Crystal  Symmetry  System  Method  Result
Li2MnO2  P-3m1  -  HSE06  theoretical Eg^dir 4.39 eV; mass density 3.68 g/cm^3
orthorhombic BiCdS2Cl  Pnma, No. 62  -  HSE06  theoretical Eg^dir 2.83 eV
tetragonal CsTl3Te4  P4/mcc, No. 124  NM calculation  r2SCAN+rVV10  theoretical Eg^dir 0.78 eV
cubic CsPaSe3  Pm-3m, No. 221  -  HSE06  theoretical Eg^dir 1.58 eV
trigonal KSeO3  P321, No. 150  -  HSE06  theoretical Eg^dir 3.56 eV
triclinic SbC2H5Cl2  P-1, No. 2  -  r2SCAN+rVV10  theoretical Eg^dir 2.90 eV
BaPtO3  P63/mmc  -  HSE06  theoretical Eg^dir 3.76 eV
cubic Rb2KFeF6  -  -  PBE0  theoretical Eg^dir 6.23 eV; mass density 3.53 g/cm^3